DFT results

| Crystal | Symmetry | Theory | Remark | ΔE<sub>f</sub> [eV per atom] |
|---|---|---|---|---|
| Cd2Zn2S3Te | R3m | PET-OMat-S (machine-learned potential) | - | -0.6 |
| Zr3Pd4SbPAs2 | Fmm2 | HSE06 | - | -0.9 |
| Al5 Co4 V1 | P4/mmm, no. 123 | LDA | doubtful: it includes the strain energy of another functional's geometry | -0.5 |
| SrCa5Se6 | C2/m | PBEsol | - | -2.0 |
| Al1 C1 Cr1 Ta1 | P-6m2, no. 187 | r2SCAN+rVV10 | - | -0.3 |
| Fe2 Ni5 Pt2 | C2/m, no. 12 | MACE-MPA-0 (machine-learned potential) | - | -0.1 |
| Ag1 W7 | Cmmm, no. 65 | r2SCAN+SOC | doubtful: it includes the strain energy of another functional's geometry | 0.2 |
| Pd1 Sb1 Zr1 | Pnma, no. 62 | LDA | doubtful: it includes the strain energy of another functional's geometry | -0.8 |
| Na2IrO4 | C2/m | PBEsol | - | -1.2 |
| Fe1 Ru5 Si3 Ti3 | Imm2, no. 44 | PBEsol | - | -0.9 |
| C4 Ga1 Ti8 | I4/m, no. 87 | MACE-MPA-0 (machine-learned potential) | - | -0.7 |
| Mg1 N6 Ti5 | C2/m, no. 12 | SevenNet-0 (machine-learned potential) | - | -1.6 |
| pyrite-type GeN<sub>2</sub> | - | HSE06 | doubtful | 0.3 |
| Rh5Pd | P4/mmm | PBEsol | - | 0.0 |
| ordered CaAl<sub>0.75</sub>Ga<sub>0.25</sub>AsO | Cm, no. 8 | r2SCAN+D3(BJ) | doubtful: it includes the strain energy of another functional's geometry | -2.0 |
| Co5GaC2 | Immm | PBEsol | not the ground state | -0.1 |